Calculated properties

crystal	space group	case	method	remark	result
zinc-blende boron phosphide	F-43m	Ta substituting for B, charge state +2, off-center Ta, free-carrier scattering neglected, defect concentration 1×10²⁰ cm⁻³	PBEsol (partly with r²SCAN force constants) + T-matrix and Boltzmann transport	the same calculation in r2SCAN missed its lab check on dopants that give free carriers; from a small supercell, whose images affect the defect strongly	lattice thermal conductivity at room temperature with a boundary scattering length of 20 nm 22.9 W/mK; lattice thermal conductivity at room temperature with a boundary scattering length of 100 nm 43.9 W/mK; lattice thermal conductivity at room temperature with a boundary scattering length of 1000 nm 61.8 W/mK
Rh_4/ML-MoSe$_{2}$ (ML = monolayer)	-	most stable configuration found, no reaction with the surface	r²SCAN+rVV10	this method missed its lab check; rests on an intact structure that is metastable against reacting with the surface	reaction energy for cluster(N) → cluster(N−1) + isolated adatom, all adsorbed 1.57 eV; splitting energy into 2-atom + 2-atom adsorbed clusters 1.88 eV